With MACE-MPA-0 (machine-learned potential), we obtain for zirconium molybdenum silicide (ZrMoSi) in No. 189 a volume of 17 Å³/atom.
Calculations on 14H-SiC in P3m1 (+1.6% biaxial strain in the (0001) plane, other dimensions held) with PBE+D3(BJ) yield an average electron effective mass of 0.45 m_e. In the lab, unstrained SiC (alpha, wurtzite, P63mc) shows an electron mass of 0.6 m_e (300 K).
With DFT (PBE), we obtain for a sheet of BiSbSe₃ a calculated minimum direct band gap of 1.062 eV.
Calculations on a sheet of SbInSe₂Te (+0.5% biaxial strain in its plane) with DFT (PBEsol) yield an E(ε) − E(0) of 0.365 meV per atom and an average in-plane stress (tensile positive) of 0.428 N/m.
With PET-OMat-S+D3(BJ) (machine-learned potential), we obtain for GaSbSTe₂ in No. 160 a lowest ω_opt(Γ) (< 0 if imaginary) of 36.82 cm⁻¹.
Calculations on intermetallic LaPd₂Ga₃ in No. 191 with DFT (PBE) yield a DOS near E_F (about ±0.2 eV) of 0.410 states/eV per atom.
With Tersoff (force field), we obtain for Ge₃Si in No. 115 (-1% uniaxial strain along [001]) a volume of 22 Å³/atom.
Calculations on W₃VSe₂Te₆ in No. 6 with rev-vdW-DF2 yield an E_form of -0.3 eV atom⁻¹.
Calculations on Ru2CoNiSi8 in Cm (-3% uniaxial strain along [001]) with PET-OMat-S (machine-learned potential) yield an E(ε) − E(0) of 5.892 meV per atom and a stress along the uniaxial loading direction (positive for tension) of -4.427 GPa.
With DFT (PBEsol), we obtain for SnGe₂Te₃ in No. 164 (+4.5% uniaxial strain along [11-20]) an E(ε) − E(0) of 12.25 meV per atom and a stress along the uniaxial loading direction (positive for tension) of 3.168 GPa.
Calculations on indium gallium arsenide (In₅GaAs₆) in No. 115 with DFT (PBEsol) yield a volume of 27 Å³/atom.
Calculations on intermetallic MnFeGa₂ in No. 123 with PET-OMat-S (machine-learned potential) yield a C44 of 65.45 GPa, a Poisson's ratio (Hill) of 0.290, a longitudinal wave velocity of the polycrystalline aggregate of 4.535 km/s, a polycrystalline transverse sound velocity of 2.466 km/s and a θ_D^el of 347.2 K.
Calculations on a sheet of As₂SeS₂ (+2% biaxial strain in its plane) with RPBE yield a calculated minimum direct band gap of 2.250 eV.
Calculations on MnCr₂O₄ (manganese chromite) in No. 12 with DFT (PBEsol) yield a harmonic mean of the directional hole effective masses of 1.052 m_e and a largest atomic spin magnetic moment of 4.163 μ_B.
With PBE+D3(BJ), we obtain for GaVS₂Se₂ in No. 6 a length of lattice vector a of 5.688 Å, a lattice parameter b of 3.299 Å, a cell length c of 6.223 Å, a ρ_calc of 4.875 g/cc, a mean nearest-neighbor separation of 2.388 Å and a β angle of the conventional unit cell of 90.70 deg.
Calculations on a sheet of PbZnSe2 (+1.5% biaxial strain in its plane) with PET-OMat-S+D3(BJ) (machine-learned potential) (remark: without LO-TO splitting) yield an ω_max(Γ) of 231 cm⁻¹.
With DFT (r2SCAN), we obtain for intermetallic IrPt in No. 166 a DOS near E_F (about ±0.2 eV) of 1.264 states/eV per atom and a mean Fermi velocity ⟨v_F⟩ of 5.009 10⁵ m/s.
With DFT (PBEsol), we obtain for Ga5P2As2Sb in Cm (+2% biaxial strain in the (001) plane, other dimensions held) an E(ε) − E(0) of 8.574 meV per atom and an average in-plane stress (tensile positive) of 3.063 GPa.
Calculations on anatase (titanium dioxide) (+3% biaxial strain in the (001) plane) with DFT (PBEsol) yield a calculated minimum direct band gap of 2.299 eV. In the lab, unstrained TiO2 (anatase, I41/amd) shows a smallest direct gap of 3.5 eV.
With DFT-LDA, we obtain for Ga₂B₂N₃P in No. 25 (at 6 GPa) a DOS near E_F (about ±0.2 eV) of 0.189 states/eV per atom.
Calculations on cadmium zinc fluoride (CdZnF₄) in No. 65 with DFT (PBEsol) yield an E_form of -2.2 eV atom⁻¹.
Calculations on Ti₂AlC MAX phase in No. 194 with MS2 yield a volume of 14 Å³/atom.
With GW (G0W0 from PBE), we obtain for Ga₂CS in No. 156 (+3.6% biaxial strain in the (10-10) plane) a calculated E_g of 1.6 eV.
With PET-OMat-S (machine-learned potential), we obtain for RuFe6 in C2/m a bulk modulus B of 141 GPa.